DFT results

- monoclinic HfWMo2N4 (P2/m, #10): revPBE DOS within ~0.2 eV of E$_{F}$ 0.458 states/eV per atom
- Nb$_{3}$CrC$_{2}$N$_{2}$ (Cm, #8): PBEsol DOS within ~0.2 eV of E$_{F}$ 0.349 states/eV per atom